Simulation summary

Si₂CGe [I4̄2d], +2% biaxial strain in the (001) plane by r2SCAN => strain component in the direction normal to (001) -1.530 %
AuGaZr₂O₆ [Pmm2] by HSE06@PBE => calculated energy gap 1.71 eV
Lu2Te3 [R-3c] by HSE06@PBE => calculated minimum direct band gap 2.123 eV
In3Ga3N4Sb2 [Cm], +3% biaxial strain in the (100) plane by MACE-MPA-0 (machine-learned potential) => volume per atom 19.3 Å3/atom
Zn2SnGeO6 [R3], -1.6% biaxial strain in the (0001) plane by HSE06@PBE => calculated energy gap 3.36 eV
ordered ZnS₀.₅Se₀.₅ [P3m1], -1% uniaxial strain along [11-20] by PBE => volume per atom 21.8 Å3/atom
InGaPAs [Cm] by PBE => volume per atom 25.0 Å3/atom
CsMg₂V₃O₁₀ [P4/mmm] by PBE+U => highest spin magnetic moment among all atomic sites 0.000 Bohr magnetons
lithium indium oxide [R3̄m], +1.5% uniaxial strain along [0001] by PBEsol (remark: without LO-TO splitting) => ω_max(Γ) 482 cm⁻¹
Cd₂SnSe₃ [P3̄m1] by SevenNet-0 (machine-learned potential) => incompressibility 57 GPa
Y₆Ni₂Cd [Immm] by PBE => highest spin magnetic moment among all atomic sites 0.000 Bohr magnetons
Sr2RuNbO6 [C2/m], +1% uniaxial strain along [010] by PBE => magnetic moment per atom 0.10 Bohr magnetons per atom